First-principles data

## RbC$_{8}$ (#191), biaxially strained by -1.5% in the (0001) plane
GGA-PBE results
remark: doubtful
electronic DOS in a window of about ±0.2 eV centered on the Fermi energy: 0.229 states/eV per atom

## ReC$_{2}$ (#194), keeping the ReB$_{2}$ lattice
SCAN results
electronic DOS in a window of about ±0.2 eV centered on the Fermi energy: 0.531 states/eV per atom